Calculated properties

DFT-HSE06 gives F at an interstitial site complexed with F at an interstitial site in GaN (gallium(III) nitride) (charge -1, spin 1/2, about Cs symmetry, nucleus: N with 4 Ga at 1.92 to 1.97 Å, 2.69 Å from the atom with the most spin, mean of 2 alike) a ¹⁴N A-tensor eigenvalue of smallest magnitude of 6.73 MHz, a principal component of A(¹⁴N) with the second-largest magnitude of 6.76 MHz, a largest-magnitude principal component of the nitrogen-14 hyperfine interaction of 15.1 MHz and a core-polarization contribution to the ¹⁴N isotropic hyperfine coupling constant of -2.50 MHz.

DFT-HSE06 predicts that Ge on Si's site in β-Si3N4 (space group P63/m) (charge -1, spin 1/2, about Cs symmetry, nucleus: N with 2 Si at 1.70 Å and 1 Ge at 1.88 Å, 1.88 Å from the atom with the most spin) (remark: this charge is never the stable one) has a ¹⁴N A-tensor eigenvalue of smallest magnitude of 18.8 MHz, a principal component of A(¹⁴N) with the second-largest magnitude of 19.1 MHz, a largest-magnitude principal component of the nitrogen-14 hyperfine interaction of 23.0 MHz and a core-polarization contribution to the ¹⁴N isotropic hyperfine coupling constant of -0.73 MHz.